HSEsol run on Fr2MnI2Cl4 (space group I4/mmm, no. 139), +0.5% biaxial strain parallel to (001) finished: magnetization M = 0.33 μB/atom